With rev-vdW-DF2, we obtain for CH3O on Cp-precovered Ru(0001) (1.3 Cp/nm²) (1.59 nm² cell) (remark: this method missed its lab check on clean surfaces; the clean surface's cell may differ in width) a change in adsorption energy from the clean surface (positive if weaker) of 0.08 eV.
With optB88-vdW//rev-vdW-DF2, we obtain for Ni(dmap)2 adsorbed on Ni/Si-terminated NiSi(111) precovered with 13.0 Si per nm² (1.54 nm² cell, dmap: 1-dimethylamino-2-propoxide) (remark: the same calculation in rev-vdW-DF2 missed its lab check on clean surfaces; an adsorbed state may be short-lived; the search may have missed a lower arrangement of the layer; the clean surface was searched harder than the layer; it binds differently on the clean surface) a change in adsorption energy from the clean surface (positive if weaker) of 2.87 eV.
Calculations on N(CH3)2-precovered (3.7 nm⁻²), Si-terminated Mo3Si(110) with adsorbed MoBr4 (1.35 nm² cell) with RPBE//rev-vdW-DF2 (remark: the same calculation in rev-vdW-DF2 missed its lab check on clean surfaces; the layer rearranges into a higher form than its reference, and a lower one may exist; it may split as it lands; the search may have missed a lower arrangement of the layer) yield a change in adsorption energy from the clean surface (positive if weaker) of 2.60 eV.
Calculations on SiH3Cl adsorbed on Si-terminated NbSi2(10-12) precovered with 16.3 F per nm² (1.53 nm² cell) with RPBE//rev-vdW-DF2 (remark: the same calculation in rev-vdW-DF2 missed its lab check on clean surfaces; the surface itself rearranges; an adsorbed state may be short-lived; it may split as it lands; the layer has a lower arrangement that the search missed; may include a further rebuilding of the surface; it binds differently on the clean surface) yield a change in adsorption energy from the clean surface (positive if weaker) of 0.37 eV.
Calculations on MoH2(EtCp)2 adsorbed on Mo(110) precovered with 1.7 (EtCp) per nm² (1.75 nm² cell) with optB88-vdW//rev-vdW-DF2 (remark: the same calculation in rev-vdW-DF2 missed its lab check on clean surfaces; an adsorbate's ring lies on the surface, and has nearly left its metal; it may split as it lands) yield a change in adsorption energy from the clean surface (positive if weaker) of 0.70 eV.
With optB88-vdW//rev-vdW-DF2, we obtain for N(CH3)2-precovered (3.9 nm⁻²), Si-terminated TaSi2(10-12) with adsorbed SiH3SiHSiH3 (1.53 nm² cell) (remark: the same calculation in rev-vdW-DF2 missed its lab check on clean surfaces; the layer rearranges into a higher form than its reference, and a lower one may exist; an adsorbed state may be short-lived; an adsorbate has partly split) a change in adsorption energy from the clean surface (positive if weaker) of 0.97 eV.
Calculations on CH2CH2OH adsorbed on Ir(111) precovered with 2.5 Me-amd per nm² (1.61 nm² cell, Me-amd: N,N'-dimethylacetamidinate) with optB88-vdW//rev-vdW-DF2 (remark: the same calculation in rev-vdW-DF2 missed its lab check on clean surfaces; the clean surface's cell may differ in width) yield a change in adsorption energy from the clean surface (positive if weaker) of 0.31 eV.
With r2SCAN+rVV10//rev-vdW-DF2, we obtain for atomic O adsorbed on Rh(111) precovered with 1.9 (MeCp) per nm² (1.57 nm² cell) (remark: the same calculation in rev-vdW-DF2 missed its lab check on clean surfaces; the slab's lower magnetic state isn't used; the clean surface's cell may differ in width) a change in adsorption energy from the clean surface (positive if weaker) of 0.04 eV.
Calculations on NiCp(NO) adsorbed on Al/Ni-terminated NiAl(110) precovered with 12.8 Al per nm² (0.94 nm² cell) with rev-vdW-DF2 (remark: this method missed its lab check on clean surfaces; the surface itself rearranges; it binds differently on the clean surface) yield a change in adsorption energy from the clean surface (positive if weaker) of -1.20 eV.
Calculations on Co(acac)2 adsorbed on Si-terminated CoSi2(111) precovered with 2.7 acac per nm² (1.49 nm² cell, acac: acetylacetonate) with optB88-vdW//rev-vdW-DF2 (remark: the same calculation in rev-vdW-DF2 missed its lab check on clean surfaces; an adsorbed state may be short-lived; the search may have missed a lower arrangement of the layer; it binds differently on the clean surface) yield a change in adsorption energy from the clean surface (positive if weaker) of 0.75 eV.
Calculations on AlCl3 adsorption on Al-terminated θ-phase CuAl2(001) bearing 2.2 preadsorbed 1-dimethylamino-2-propoxide ligands per nm² (1.83 nm² cell, dmap: 1-dimethylamino-2-propoxide) with RPBE//rev-vdW-DF2 (remark: the same calculation in rev-vdW-DF2 missed its lab check on clean surfaces; the surface itself rearranges; the layer rearranges into a higher form than its reference, and a lower one may exist; the clean surface's cell may differ in width) yield a change in adsorption energy from the clean surface (positive if weaker) of 0.79 eV.
With optB88-vdW//rev-vdW-DF2, we obtain for SiH3N(CH3)2 on the Si-terminated (112) surface of tetragonal MoSi2 bearing 8.1 CO species per nm² (1.24 nm² cell) (remark: the same calculation in rev-vdW-DF2 missed its lab check on clean surfaces; the surface itself rearranges; the layer rearranges into a lower form than its reference; the layer has a lower arrangement that the search missed; may include a further rebuilding of the surface; it binds differently on the clean surface) a change in adsorption energy from the clean surface (positive if weaker) of 0.75 eV.